Simulation summary

At the DFT-LDA level, CoCu in C2/m shows a magnetization M of 0.8 μB per atom.
At the MS2 level, V3O4 in Fd-3m (-1.2% biaxial strain in the (001) plane) shows a magnetization M of 1.0 μB per atom.
According to PBE+U, an isolated sheet of VSSe (under an in-plane biaxial strain of +1%) has a magnetization M of 0.3 μB per atom.